Simulation summary

We ran B2GP-PLYP-D3(BJ)//ωB97X-D3(BJ) on the gas-phase electron-impact dissociative ionization ZrOI + e⁻ → O⁺ + ZrI + 2e⁻ (remark: not checked against measurements; a ground state's spin is unsure) and found that its thermochemical threshold energy at 0 K is 21.68 eV.
We ran PBE0-D3(BJ)/SMD//B3LYP-D4 on H2O + SiH3(GeH3) → H2 + GeH2(OH)(SiH3) (in water) (in pure water, 1 M undissociated molecules, continuum solvation only) (remark: checked against only a few measurements) and found that its Gibbs energy of reaction at 25 °C is 12.2 kJ/mol.
We ran r2SCAN+rVV10 on the ligand transfer F* + HCl → Cl* + HF, which hands Cl to a top Al atom (originally bonded to 6 F) on 6-fold site of α-AlF3(01-12) (surface unit cell of 1.92 nm²) (remark: not checked against measurements) and found that its adsorption energy before reaction (negative if bound) is -1.12 eV, its reaction energy (from the separated reactants to the separated products) is 0.35 eV, its reaction energy (from the separated reactants to the adsorbed products, before desorption) is -1.15 eV and its desorption energy of the gaseous product is 1.50 eV.
We ran rev-vdW-DF2 on r2SCAN+rVV10 geometries on the reaction Si-CH3 + NH3 → Si-NH2 + CH4 of one molecule with one Si-CH3 bond in carbon-doped oxide (SiCOH) with one CH3 for every three Si (amorphous Si30C10O55H30 model) (one representative site, d(Si–C) = 1.83 Å, attacked Si bound to 3 O + 1 C, leaving C to 3 H + 1 Si, ∠Si–C–X = 110°, 111°, 111°) (remark: the same calculation in r2SCAN+rVV10 missed its lab check on reaction energies; the glass is a bond-switching model) and found that its reaction energy (from the free gas and the empty glass, with the by-product removed to the gas, negative if favourable) is -0.59 eV.
We ran RPBE-D3//r2SCAN+rVV10 on Si(100)-(2×1) with one F on each dimer atom and adsorbed SiHCl3 (molecular adsorbate, areal density 0.85 nm⁻²) (remark: not checked against measurements; at best metastable, as a reacted form is lower in r2SCAN+rVV10) and found that its adsorption energy (negative if bound) is -0.22 eV.
When the reaction Ru(EtCp)(NC4H4) → C11H12NRu* + H* (by C-H scission; Ru(EtCp)(NC4H4) = (ethylcyclopentadienyl)(pyrrolyl)ruthenium) on amorphous MoO3 with 4.1 OH/nm² (model of the native oxide on Mo) (1.46 nm² surface unit cell) is calculated with HSE06-D3(BJ)//r2SCAN+rVV10 (remark: r2SCAN+rVV10 missed its lab check on barriers; from a constrained structure, not a true saddle; its electronic state is in doubt; one patch of a glass that a learned potential made), the activation barrier (from the adsorbed state) is 3.55 eV and the transition-state energy (relative to the separated reactants) is 2.21 eV.
We ran r2SCAN+rVV10 on the (21-30) 180° domain wall in wurtzite MgS (IDB* with kinks 2.5 u.c. apart, migration step = shift of the existing kinks, +3% biaxial strain ⊥ c) (remark: not checked against measurements) and found that its wall energy is 76.3 mJ/m², its barrier for the whole wall to move one step is 43.7 mJ/m², its field that removes the barrier for the whole wall to move at 0 K is 14 MV/cm and its change in polarization across the wall is 94.7 μC/cm².
We ran HSE06 ΔSCF on r2SCAN geometries on S replacing O in alpha-quartz SiO2 (charge +2, atom: Si with 3 O at 1.58 to 1.59 Å and 1 S at 2.35 Å, 1.8 Å from the defect) (remark: such values missed their lab check; metastable, as the same atoms form a lower defect; the frozen core may make Si's shifts 10 to 20% too large) and found that its core-level Si 2p binding-energy shift (relative to the perfect crystal) is 2.21 eV.
When one Cu adatom on 0.25 ML O/Ru(0001) is calculated with RPBE (remark: the same calculation in r2SCAN+rVV10 missed its lab check on metal adatoms; the added element's arrangement is assumed), the adsorption energy from the free atom (negative if bound) is -2.348 eV.
When SiH3Cl on Cu(111) is calculated with rev-vdW-DF2, the zero-point energy change on adsorption is -0.04 eV, the net Bader charge on the adsorbate is -0.14 e, the work function change on adsorption (one adsorbate per 0.9 nm²) is -0.10 eV and the highest harmonic wavenumber of the adsorbate is 2156 cm-1.
When an O atom (of a hydroxyl; neighbours In at 2.20 Å (which has 6 O), In at 2.21 Å (5 O), In at 2.36 Å (5 O); H at 0.989 Å; 0.99 Å from the defect) at interstitial H (charge -1; as a hydroxyl; nearest metals In at 2.2 Å, In at 2.4 Å, In at 2.5 Å, In at 3.0 Å and In at 3.4 Å) in amorphous In2O3 (a-In2O3) is calculated with r2SCAN ΔSCF (remark: a learned potential made the glass; it may ionize in a larger cell; metals trap two of the electrons, and in HSE06 such forms are almost never as stable as charge +1; without the cell's charged background, about 0.2 eV higher per unit of positive charge), the core-level O 1s binding-energy shift (relative to its element's mean in the defect-free film) is 1.25 eV.
We ran r2SCAN with a full core hole on an O atom (neighbours In at 2.03 Å (which has 6 O), In at 2.08 Å (6 O), Zn at 2.11 Å (5 O), In at 2.27 Å (6 O)) in a-In–Ga–Zn–O with cation ratio In:Ga:Zn = 5:1:3 (defect-free, melt-quenched sample 2, broadened by 1 eV, energy scale aligned to the experimental peak of ZnO) (remark: such values missed their lab check; a learned potential made the glass) and found that its onset of the O K-edge absorption (where the cross-section reaches 0.25 Mb) is 531.57 eV, its centroid of the O K-edge absorption (over 528 to 548 eV) is 538.52 eV, its peak energy of the O K-edge absorption (1st of 4 peaks) is 533.2 eV, its peak energy of the O K-edge absorption (2nd of 4 peaks) is 535.9 eV, its peak energy of the O K-edge absorption (3rd of 4 peaks) is 539.5 eV and its peak energy of the O K-edge absorption (4th of 4 peaks) is 542.4 eV.
When rutile TiO2 ((100) film strained 25% of the way to the lattice of MoO2, space group Pnnm, the ideal rutile cell's axes) is calculated with LDA (remark: not checked against measurements; undoped rutile TiO2 comes out much too soft), the ionic polarization from formal charges is 0.0 μC/cm².
We ran CCSD(T)//PBE0-D3(BJ) on the gas-phase reaction HfCl3(OEt) → HfCl3(OH) + C2H4 (remark: not checked against measurements) and found that its reaction enthalpy at 298 K is 68.4 kJ/mol.
We ran HSE06 on Au replacing Si in beta-Si3N4 (ground-state structure at each charge state q) (remark: the supercell may bias an open shell's anisotropy; not checked against measurements) and found that its lowest principal value of the elastic dipole (positive if it expands the crystal) (charge -2, Fermi level at the valence band top) is 14.4 eV, its middle principal value of the elastic dipole (positive if it expands the crystal) (charge -2, Fermi level at the valence band top) is 27.0 eV and its highest principal value of the elastic dipole (positive if it expands the crystal) (charge -2, Fermi level at the valence band top) is 30.1 eV.
We ran r2SCAN+rVV10 on a MoS2(bottom)/WS2(middle)/MoS2(top) trilayer in AbA CaC AcA registry (anion positions in capital letters, lowest plane first, strained to remove the lattice mismatch) (remark: not checked against measurements) and found that its spacing between the facing atomic planes of layers 1 and 2 (from the bottom) is 3.111 Å and its spacing between the facing atomic planes of layers 2 and 3 (from the bottom) is 3.126 Å.
We ran r2SCAN+rVV10 on the reaction Ta-O + NH3 → Ta-NH2 + H-O of one molecule with one Ta-O bond in non-crystalline Ta2O5 (one site chosen for a low-lying TS, d(Ta–O) = 2.04 Å, ∠Ta–O–Ta = 159°, 6 O on the attacked Ta, 2 Ta on the leaving O) (remark: barely checked against measurements; a learned potential made the glass; other bonds change too; probably about 0.2 eV too low, to judge by coupled cluster on molecules; the search is unsure in glasses with a metal; the attacked bond doesn't fully break; includes a lasting rearrangement of the glass; a higher saddle may lie on the way) and found that its transition-state energy (relative to the free gas and the empty glass) is -0.05 eV.
When acetone adsorbed on bare Cu2O(111) (molecular adsorbate, areal density 0.81 nm⁻²) is calculated with rev-vdW-DF2//r2SCAN+rVV10, the adsorption energy (negative if bound) is -1.15 eV.
We ran r2SCAN on Ru replacing C in 4H-SiC (at the 2a Wyckoff position with 4 Si nearest neighbours, average distance 1.89 Å) (remark: the spin is unsure) and found that its unpaired electrons (charge +3) is 1, its unpaired electrons (charge +2) is 2, its unpaired electrons (charge +1) is 1, its unpaired electrons (charge 0) is 0.0, its unpaired electrons (charge -1) is 1 and its unpaired electrons (charge -2) is 0.0.
We ran ωB97M-V/SMD//B3LYP-D4 with no outer waters and a literature proton hydration energy on the dissociation of [Si(C4H4O6)(OH)3]⁻ into [Si(C4H3O6)(OH)3]²⁻ and H⁺ in water (ligand, in any protonation state: L-tartrate) (remark: this method missed its lab check; the method's mean absolute error on like measurements is 4.1 log units) and found that its pKa at 25 °C is 2.7 and its standard Gibbs energy of reaction at 25 °C is 15.2 kJ/mol.
We ran r2SCAN on interstitial Ag in beta-MoSi2 and found that its distance from the Ag atom to its nearest neighbour, Si (charge +1) is 2.20 Å.
We ran HSE06 on a carbon dangling bond back-bonded to three silicon atoms near the interface of SiO2 with the (11-20) face of 4H-SiC (interface 2, 0.9 Å inside the 4H-SiC) (remark: one site in one model) and found that its net spin moment (charge state -1) is 0.00 μB, its length of the C atom's shortest bond, to Si (charge state -1) is 1.791 Å and its intrinsic atomic orbital (IAO) charge of the C atom (charge state -1) is -1.22 e.
When gaseous SiH3Br (name: bromosilane) is calculated with ωB97X-D3(BJ), the Si-H distance (center to ligand) is 1.477 Å, the Si-Br distance is 2.214 Å, the Br-Si-H angle is 108 degrees and the H-Si-H angle is 111 degrees.
When the Br + Zr system (two neutral atoms in free space) (lowest state found, impact parameter b = 0, vs. Ecm) is calculated with scalar-relativistic CCSD(T) (remark: not checked against measurements; less sure, as one determinant describes the pair poorly), the distance of closest approach (at 1 eV) is 1.872 Å and the distance of closest approach (at 3 eV) is 1.805 Å.